Within r²SCAN with HSE06 band edges, Nb3Ga on diamond(001) (remark: this method failed its lab check) is found to have a φ_Bn of 3.64 eV and a φ_Bp of 1.65 eV.